First-principles data

1. clean NiO(100), ligand transfer O* + SOCl2 → O-SOCl* + Cl*, which hands Cl to a top Ni atom (originally bonded to 5 O), 1.38 nm² cell: rev-vdW-DF2//r²SCAN+rVV10 (remark: not checked against measurements) reaction energy with the separated reactants as the zero of energy -1.41 eV
2. SiF₃(ads) → SiF₂(ads) + F(ads) on the Ir(211) surface: RPBE//rev-vdW-DF2 (remark: not checked against measurements) reaction energy at infinite separation of the adsorbed species 0.51 eV